Calculated properties

## β-Si3N4 in P6_3/m, H_i-Al_Si pair, net spin 0 μB at charge 0 and 1 μB at charge -1, in a metastable form at charge -1
HISS results
remark: one charge is never the lowest (negative U); such values missed their lab check
E_rel (q = 0, from the q = -1 geometry): 1.99 eV
Huang–Rhys factor in charge state 0, starting from the geometry of charge state -1: 31
ħω_eff, charge state q = 0, along the 0/-1 configuration coordinate: 60 meV
ħω_eff, charge state q = -1, along the 0/-1 configuration coordinate: 54 meV
PL FWHM (0 K, hole capture, initial charge -1): 0.90 eV

## wurtzite AlN, H_i-Ca_Al pair, net spin 1 μB at charge +1 and 0 μB at charge 0
r2SCAN meta-GGA results
remark: from an extrapolated curve; such values missed their lab check
E_rel (q = +1, from the q = 0 geometry): 0.42 eV
Huang–Rhys factor in charge state +1, starting from the geometry of charge state 0: 7.3

## diamond cubic Si in Fd-3m, As on Si's site next to interstitial N, net spin 1 μB at charge +1 and 0 μB at charge 0
DD-r2SCAN results
remark: one charge is never the lowest (negative U); from an extrapolated curve; such values missed their lab check
E_rel (q = +1, from the q = 0 geometry): 0.29 eV
Huang–Rhys factor in charge state +1, starting from the geometry of charge state 0: 16